Computed values

r2SCAN predicts that purple plague (AuAl2) (Fm-3m) (-0.5% equibiaxial strain in (111)) has a minimum optical phonon frequency ω_min at the Γ point (imaginary modes negative) of 231.4 cm^-1. LDA gives germanium(IV) fluoride (GeF4) (I-43m) (under an applied pressure of 1 GPa) (remark: without LO-TO splitting) an ω_max(Γ) of 749 cm^-1. EAM (force field) gives Co1 Ni1 Pt4 (P4/mmm) (remark: without LO-TO splitting) an ω_max(Γ) of 237 cm^-1. MACE-MPA-0+D3(BJ) (machine-learned potential) predicts that Cd1 Cs1 Li1 Te2 (I-4m2) (remark: without LO-TO splitting) has an ω_max(Γ) of 284 cm^-1. optB88-vdW gives Co1 Mn2 Ni9 (P-3m1) a DOS near EF (about ±0.4 eV) of 1.151 states/eV per atom, an electron spin polarization in an energy window around EF of -31.69 % and a maximum site-projected spin moment of 3.283 Bohr magnetons. PBEsol gives Ba1 Sr2 Zn1 (I4/mmm) a DOS near EF (about ±0.4 eV) of 1.010 states/eV per atom, an arithmetic mean of the Voigt and Reuss shear moduli of 11.52 GPa, a modulus of elasticity (Hill average) of 27.97 GPa, a largest normal-mode wavenumber at the simulation cell's Brillouin-zone center of 110.3 cm^-1, an excess enthalpy over a mechanical mixture of P4/mmm Sr3Zn and P4/mmm Ba3Zn of -8.776 meV per atom and a Hill-averaged Poisson ratio of 0.214. HSE06 predicts that AlB4As5 (R3m) (remark: doubtful: it includes the strain energy of another functional's geometry) has an E_f of -0.06 eV/atom. HSE06 gives Cu3 V2 Zn1 (P4/mmm) (remark: doubtful: it includes the strain energy of another functional's geometry) an E_f of 0.12 eV/atom. MS-PBEl gives Cu2Sb (P4/nmm) a DOS near EF (about ±0.2 eV) of 0.281 states/eV per atom. HSE06 predicts that Ag3 Te4 V1 (P-43m) has a calculated VBM–CBM gap of 1.28 eV. PBEsol+DMFT predicts that Ga1 Hf4 Rh1 (P4/mmm) has a calculated VBM–CBM gap of 0.00 eV. rev-vdW-DF2 gives InCuSe2 (R-3m) (remark: doubtful: the pseudopotential, basis or grid may have caused an error) a minimum optical phonon frequency ω_min at the Γ point (imaginary modes negative) of 76.98 cm^-1.